Calculated properties

When Fe₂WCSn (space group P4/mmm, no. 123) (biaxial ε_∥ = +2%, (001) plane) is calculated with HISS, the electronic DOS in a window of about ±0.2 eV centered on the Fermi energy is 0.228 states/eV per atom, the spin polarization around the Fermi energy is -65.78 % and the highest spin moment of any atom is 2.617 Bohr magnetons.